Computed values

PBEsol gives orthorhombic TiSnO2S2 [Cmmm] a ΔHf of -1.41 eV per atom.
LDA predicts that MnSbTe3 [C2/m] has a ΔHf of -0.01 eV per atom.
PBEsol predicts that ZrTiC2 [Pmmn] has a ΔHf of -0.74 eV per atom.
MACE-MPA-0 (machine-learned potential) predicts that tetragonal CdCuNiTi [P4mm] has a ΔHf of -0.15 eV per atom.